DFT results

Compound	Space group	Theory	Superconducting transition temperature from isotropic Eliashberg theory [K]	measured
cubic YPdCu4 intermetallic	F-43m	isotropic Eliashberg theory in PBEsol	0.0	-
rhombohedral scandium hafnium titanium carbide ScHf3Ti2C	R3m	isotropic Eliashberg theory in PBEsol	0.5	-
monoclinic ThBC	C2/m	isotropic Eliashberg theory in PBEsol	4.2	-
cubic Ba2PtHg intermetallic	Fm-3m	isotropic Eliashberg theory in PBEsol	1.1	-
tetragonal Ac2PdTl4In4 intermetallic	P4/mmm	isotropic Eliashberg theory in PBEsol	0.5	-
tetragonal Ti2Be intermetallic	I4/mcm	isotropic Eliashberg theory in PBEsol	0.1	-
hexagonal TiCuSn intermetallic	P63mc	isotropic Eliashberg theory in PBEsol	0.0	-
tetragonal Ac2Hg2InGa5 intermetallic	P-4m2	isotropic Eliashberg theory in PBEsol	0.0	-
Ca3Rh4Sn4	I-43m	isotropic Eliashberg theory in PBEsol	0.0	-
Li2Mg3As3	I-4m2	isotropic Eliashberg theory in PBEsol	0.6	-
V6OsPd	Pm-3	isotropic Eliashberg theory in PBEsol	0.0	-
NbC	P63/mmc	isotropic Eliashberg theory in PBEsol	1.5	NbC (B1, Fm-3m): superconducting temperature = 11.5 K